First-principles data

shorted thin-film capacitor of wurtzite-structured Zn0.67Mg0.33O(0001) with Ta-terminated TaN(111) as top and bottom electrodes, 8 cation planes thick, ordered alloy with zigzag chains of the rarer cation, rock-salt TaN strained to fit the film, single domain, planes counted from the interface that the polarization points away from; r²SCAN+rVV10 (remark: not checked against measurements; an interface reacted); out-of-plane polar offset Δz(cation–anion) at cation plane 7: 0.65 Å; out-of-plane polar offset Δz(cation–anion) at cation plane 8: -1.05 Å
low-density non-crystalline InGaZnO4 (mass density 5.53 g/cm³), O atom (bonded to 1 In, 2 Ga and 1 Zn; 2.92 Å from the defect) at interstitial H (charge +1; as a hydroxyl; nearest metals Zn at 2.5 Å, Ga at 2.5 Å, Zn at 2.5 Å, Ga at 2.7 Å and Zn at 3.0 Å); r2SCAN (remark: such values missed their lab check; a learned potential made the glass; the sign means little, as η is near 1); ¹⁷O C_Q: 2.03 MHz; EFG asymmetry parameter η: 0.98
a free-standing (101) film of 8 cation layers cut from polar orthorhombic (Pca21) Hf0.5Zr0.5O2, polar axis c, Hf and Zr in alternate planes, with 1 × (O replaced by NH) on each face per 37 Å² cell; r²SCAN+rVV10 (remark: the same calculation in HSE06 missed its lab check; sensitive to the arrangement of H; the k-mesh can miss a band edge); ionization energy (IE) from the bulk VBM at the face with positive polarization charge: 5.40 eV; ionization energy from the bulk VBM at the negative polar surface: 6.99 eV
reaction SiH3SiHSiH3* → SiH3SiH* + SiH3* on Si/Ti-terminated C54-TiSi2(131) (axes a < b < c); rev-vdW-DF2 (remark: not checked against measurements; an adsorbate has partly split); surface reaction energy ΔE, each adsorbate in its own cell: -0.83 eV